First-principles data

LiNaH₂ (P4/mmm), +2% biaxial strain in the (001) plane by PBE+D3(BJ) -> m_h* (harmonic average over directions) 0.697 mₑ, strain energy E_s 1.795 meV per atom, average of the two in-plane principal stresses (tension taken as positive) 1.371 GPa
K₃SbCl₆ (Fm3̄m) by DFT (LDA) -> m_h* (harmonic average over directions) 1.332 mₑ
In2AlPAs2 (Imm2), +1.5% shear strain between [010] and [001] by DFT-PBEsol -> m_h* (harmonic average over directions) 0.112 mₑ, strain energy E_s 0.756 meV per atom, stress in shear 0.644 GPa
PtMgSr₃O₆ (R3̄c), -0.8% uniaxial strain along [1-100] by revPBE (remark: doubtful: the differences between the cells may be largely numerical noise or rounding) -> m_h* (harmonic average over directions) 1.747 mₑ